Calculated properties

At the r²SCAN level, PdAuF6 (space group P21/c) shows a magnetic moment of 0.00 μB/atom. According to r²SCAN, PaPuV2O8 (space group P1) has a magnetic moment of 0.58 μB/atom.